PBEsol run on neutral 180° domain wall in monolayer GeS of the SnS type, at -2% strain along the armchair axis with the other axis held, started between two rows, two walls per 10 cells (remark: not checked against measurements; the wall may be at a saddle, and functionals differ widely) finished: wall energy (negative if stripes are preferred) = 46.40 meV/Å, wall width (from the steepest gradient between rows) = 7.1 Å, peak polar displacement between the walls as a share of the uniform layer's = 0.96